Computed values

Q: What does HSE06-D3(BJ)//r²SCAN+rVV10 give for the etch step *AsH + HF(g) → F (on 1 Ga) + *AsH-H (HF splitting its H-F bond) on GaAs(110), with one OH on each top Ga and one H on each top As (1.35 nm² slab cell) (remark: not checked against measurements; a higher saddle may lie on the way; the surface is metastable, as it has a lower form)?
A: The activation barrier (from the adsorbed state) is 1.76 eV, the transition-state energy (relative to the separated reactants) is 0.92 eV and the reverse barrier is 0.71 eV.